Calculated properties

HCHO* dissociation to CH<sub>2</sub>* + O* at the (111) surface of rhodium / harmonic transition-state theory on optB88-vdW//rev-vdW-DF2 (remark: the same calculation in rev-vdW-DF2 missed its lab check on barriers) / 200 °C forward rate constant, log10(k/s⁻¹): 2.3 / 300 °C forward rate constant, log10(k/s⁻¹): 4.2 / 400 °C forward rate constant, log10(k/s⁻¹): 5.6 / log10 of the reverse reaction rate per site in s⁻¹ at unit coverages and 300 °C: 1.1 / log10 γ at 300 °C, γ = reaction probability per gas-surface collision: -3.9
the reaction NH3* → NH2* + H* on Mo(321) / harmonic transition-state theory on optB88-vdW//rev-vdW-DF2 (remark: the same calculation in rev-vdW-DF2 missed its lab check on barriers) / 200 °C forward rate constant, log10(k/s⁻¹): 6.4 / 300 °C forward rate constant, log10(k/s⁻¹): 7.4 / 400 °C forward rate constant, log10(k/s⁻¹): 8.1 / log10 of the reverse reaction rate per site in s⁻¹ at unit coverages and 300 °C: -4.3 / log10 γ at 300 °C, γ = reaction probability per gas-surface collision: 0.0
surface reaction CH<sub>2</sub>CO* + O* ⟶ CHCO* + OH* on the Ru(10-15) slab / harmonic transition-state theory on RPBE//rev-vdW-DF2 (remark: a lower path, on which other bonds change too, may exist) / common logarithm of the rate constant of the forward reaction in s⁻¹ per site, at 200 °C and unit coverages: -4.0 / common logarithm of the rate constant of the forward reaction in s⁻¹ per site, at 300 °C and unit coverages: -1.0 / common logarithm of the rate constant of the forward reaction in s⁻¹ per site, at 400 °C and unit coverages: 1.1 / log10 of the reverse reaction rate per site in s⁻¹ at unit coverages and 300 °C: -2.3
reaction Ir(MeCp)(chd)* → Ir(cyclo[CH2CHCHCHCHCH])(MeCp)* + H* on Ir(111) precovered with 5.6 NH per nm², 1.61 nm² cell, chd: 1,3-cyclohexadiene / harmonic transition-state theory on RPBE//rev-vdW-DF2 (remark: the layer has a lower arrangement that the search missed; the search may have missed a lower arrangement of the layer; may be too fast, as any rise to the separated fragments isn't counted; the reactant is unbound in this method, so this means little) / 200 °C forward rate constant, log10(k/s⁻¹): -3.3 / 300 °C forward rate constant, log10(k/s⁻¹): -0.6 / 400 °C forward rate constant, log10(k/s⁻¹): 1.4